DFT results

* LiRhCo2C [P4/mmm]: mBEEF net moment 0.44 μB/atom
* CrNi2Al [Pm-3m]: r²SCAN (remark: not the ground state) net moment 1.11 μB/atom
* Fe2WCSn [P4/mmm]: rMGGAC net moment 0.81 μB/atom
* CoPd6Al [P4/mmm]: r²SCAN (remark: not the ground state) net moment 0.00 μB/atom
* hollandite-type MnO2: r²SCAN (remark: not the ground state) net moment 1.00 μB/atom
* Sr3Ru2O7 [I4/mmm], +2% biaxial strain in the (110) plane, other dimensions held: r2SCAN+D3(BJ) net moment 0.34 μB/atom
* Co3GeTe2 [P6_3/mmc]: rev-vdW-DF2 net moment 0.18 μB/atom
* MnTiF6 [P-1], biaxially strained by -2% in the (010) plane: HSE12s net moment 0.00 μB/atom
* TiVO4 [Pmc2_1], biaxially strained by +1.5% in the (001) plane: PBEsol net moment 0.16 μB/atom
* VSn2PtS8 [P2/m], under uniaxial strain of -3.6% in the [100] direction: HSE06 (remark: doubtful: the cells may be in different spin or electronic states, so their differences needn't come from the stated change) net moment 0.08 μB/atom
* Ba2RuPbS6 [P4/mmm]: PBEsol net moment 0.30 μB/atom
* Zr3Co3Zn2Hg [Ama2], Pm chemical order, 67% hetero-pairs: PBEsol net moment 0.04 μB/atom
* MnSe2 [P-3m1], spins parallel: HSE06 net moment 1.01 μB/atom; vs experiment: MnSe2 (P-3m1): saturation moment per atom = 1.3 μB (monolayer, film, approximate, MBE-grown on GaSe-seeded GaAs)
* Co3Cu3C2 [R32]: r²SCAN net moment 0.24 μB/atom
* FeZn6 [Fm-3m], ferromagnetic: PBEsol net moment 0.14 μB/atom
* Mn2FeSn3 [Cmmm]: LDA net moment 0.93 μB/atom
* MoAu3 [Pmmn]: OFR2 net moment 0.25 μB/atom
* Fe14CoGa [Cmmm]: optPBE-vdW net moment 2.06 μB/atom
* ScVO3 [Pnma], under uniaxial strain of +1% in the [010] direction: Hartree-Fock net moment 0.40 μB/atom
* Rh5Ni3 [Cmmm], same cell size and shape as Cu5Ni3: r²SCAN net moment 0.52 μB/atom
* NiPO4 [I4_1md]: r²SCAN net moment 0.17 μB/atom
* VSn4Te10 [P-3m1], under uniaxial strain of -1% in the [11-20] direction: HISS net moment 0.13 μB/atom
* La2Rh4FeSb3 [P-4m2]: r²SCAN net moment 0.28 μB/atom
* Fe2In [P-3m1]: revTPSS net moment 1.65 μB/atom